gas-phase ion-pair formation e⁻ + BMe(NEt2) → BMe⁺ + NEt2⁻ + e⁻ | ωB97M-V//ωB97X-D3(BJ) (remark: not checked against measurements) | thermochemical threshold energy at 0 K: 12.10 eV
low-density a-InGaZnO4 (ρ = 5.24 g/cm³), Zn atom (bonded to 4 O; 3.94 Å from the defect) at an O vacancy (charge +2; the missing O was bonded to 2 Ga and 2 Zn; nearest metals Zn at 1.8 Å, Zn at 2.5 Å, Ga at 2.5 Å, Ga at 2.6 Å and Zn at 3.5 Å) | r2SCAN (remark: not checked against measurements; a learned potential made the glass; includes a lasting rearrangement of the glass; without the cell's charged background, about 0.2 eV higher per unit of positive charge; with the core hole its sign may differ) | initial-state Zn 1s binding-energy shift (relative to its element's mean in the defect-free film): 0.19 eV | initial-state Zn 1s binding-energy shift (relative to the same atom without the defect): -0.09 eV
amorphous mixed oxide of indium, gallium and zinc in the atomic proportions 2:2:1, O atom (bonded to 1 In, 1 Ga and 2 Zn at 1.91 to 2.08 Å), quenched sample no. 2, free of defects | r2SCAN with semicore states (remark: such values missed their lab check; a learned potential made the glass) | quadrupole coupling C_Q of ¹⁷O: -1.88 MHz
gaseous Al(CF3)2⁺, singlet, rearranged, cation of: bis(trifluoromethyl)aluminium | ωB97X-D3(BJ) | zero-point energy: 0.725 eV
the reaction SiBr2Cl2* → SiBr2Cl* + Cl* on Si-terminated Mo5Si3(110) | harmonic transition-state theory on optB88-vdW//rev-vdW-DF2 (remark: the same calculation in rev-vdW-DF2 missed its lab check on barriers) | log10 of the forward rate constant in s⁻¹ (200 °C): 7.1 | log10 of the forward rate constant in s⁻¹ (300 °C): 8.0 | log10 of the forward rate constant in s⁻¹ (400 °C): 8.7 | log10 of the backward rate constant in s⁻¹ (300 °C, per site at unit coverages): -5.6 | log10 of the reaction probability per collision from the gas (300 °C): -4.1
rock salt ZrN, diffusion of Zr-site Ta via Zr vacancies, path: the lowest for long-range travel | PBEsol (remark: a rival form or path lies close; not checked against measurements) | lowest principal value of the saddle's elastic dipole less the ground state's orientation average (positive if it expands the crystal): 4.9 eV | middle principal value of the saddle's elastic dipole less the ground state's orientation average (positive if it expands the crystal): 10.0 eV | highest principal value of the saddle's elastic dipole less the ground state's orientation average (positive if it expands the crystal): 29.2 eV
α-cristobalite SiO2(101) with 4.9 single silanols per nm², N atom (in Cl3H3MoN2; bonded to 2 H and N; donating an H bond to O) of the adsorbed product of the step O-MoCl4* + N2H4 → O-MoCl3(NHNH2)* + HCl (earlier: MoCl5 binds at O-H and loses Cl as HCl), coverage 0.61 per nm² | r2SCAN ΔSCF on r2SCAN+rVV10 geometries (remark: its lab check passed, but had no case like this; the product may have lower forms) | core-level N 1s binding energy (from the vacuum level of the adsorbate-free surface, calibrated to one measured line): 405.88 eV
bare Mo(110), Cl atom (bonded to 3 Mo of the surface) of the adsorbed product of the step SiH2Cl2 → SiH2Cl* + Cl*, coverage 0.89 per nm² | r2SCAN ΔSCF on r2SCAN+rVV10 geometries (remark: its lab check passed, but had no case like this; the product may have lower forms) | core-level Cl 2p3/2 binding energy (from the Fermi level, calibrated to one measured line): 199.40 eV
gas-phase reaction AgCl(NCMe) → AgCl + MeCN, NCMe: acetonitrile | ωB97M(2)//PBE0-D3(BJ) (remark: not checked against measurements) | bond dissociation enthalpy at 298 K: 119.0 kJ/mol
MoP (molybdenum phosphide) in P-6m2, No. 187, vacancy-mediated Co diffusion, substitutional on the Mo site, paired with V_Mo | r2SCAN (remark: this method missed its lab check) | activation energy of diffusion at a fixed vacancy concentration: 3.66 eV
Al3Sc intermetallic in Pm-3m, No. 221, (100) surface plane, outer planes as cut: Al2/AlSc/Al2/AlSc at depths of 0.0/2.0/4.1/6.1 Å | r2SCAN+rVV10//rev-vdW-DF2 (remark: not checked against measurements) | surface energy (at mid-range chemical potentials): 1.63 J/m²
germanium (100) surface in the 2×1 reconstruction with one hydrogen atom at each end of every dimer, etch step (*Ge)2GeF2 + HCl(g) → (*Ge)GeClF2 + *GeH (HCl breaking the Ge-Ge back bond; once the site has reacted with 1 HF), lateral cell size: 1.28 nm² | RPBE//r2SCAN+rVV10 (remark: not checked against measurements) | adsorption energy before reaction (negative if bound): -0.03 eV | reaction energy (from the separated reactants to the product): 0.30 eV